crystal & space group & method & volume [A^3/atom] \\
\hline
Br4 Cl2 Te1 Tl2 & #12 & PET-MAD-S 1.6 (machine-learned potential) & 32.2 \\